First-principles data

With r²SCAN, we obtain for Ta3W2C5 in R-3m (+1.5% biaxial strain in the (0001) plane) (remark: doubtful) an electronic density of states near the Fermi level (within about 0.2 eV) of 0.338 states/eV per atom.
With GGA-PBE, we obtain for SnAl in C2/m an electronic density of states near the Fermi level (within about 0.2 eV) of 0.537 states/eV per atom.
Calculations on VCaBaO4 in I4mm (-3% (100) biaxial strain) with GGA-PBEsol (remark: doubtful: the k-mesh, or the interpolation on it, may be too coarse) yield an electronic density of states near the Fermi level (within about 0.2 eV) of 0.372 states/eV per atom.
With GGA-PBE, we obtain for Sn4Au in Ccce (uniaxially strained by +2.4% along [001]) an electronic density of states near the Fermi level (within about 0.2 eV) of 0.439 states/eV per atom.
Calculations on WAs in I41md with DFT-LDA yield an electronic density of states near the Fermi level (within about 0.2 eV) of 0.621 states/eV per atom, a ⟨v_F⟩ of 4.135 10⁵ m/s, a G_Hill of 90.12 GPa, a Young's modulus (Voigt–Reuss–Hill average) of 239.2 GPa, a c11 of 345.9 GPa and a c12 of 206.4 GPa.
With r²SCAN, we obtain for Cd3B2Sn3C2 in P-6m2 (-0.8% (0001) biaxial strain) (remark: doubtful) an electronic density of states near the Fermi level (within about 0.2 eV) of 0.242 states/eV per atom.
With r²SCAN, we obtain for Ga in Cmce an electronic density of states near the Fermi level (within about 0.2 eV) of 0.178 states/eV per atom.
With WC, we obtain for Ta2TiC3 in P-3m1 an electronic density of states near the Fermi level (within about 0.2 eV) of 0.322 states/eV per atom.
Calculations on Lu3Pt2CoBi3 in Imm2 with GGA-PBE yield an electronic density of states near the Fermi level (within about 0.2 eV) of 0.541 states/eV per atom.
Calculations on SnP3 in R-3m (under an applied pressure of 8 GPa) with WC yield an electronic density of states near the Fermi level (within about 0.2 eV) of 0.213 states/eV per atom.
Calculations on HfMoN2 in C2/m with vdW-DF-cx yield an electronic density of states near the Fermi level (within about 0.2 eV) of 0.238 states/eV per atom.
Calculations on NbBiBa2O6 in P4/mmm with SCAN yield an electronic density of states near the Fermi level (within about 0.2 eV) of 0.118 states/eV per atom.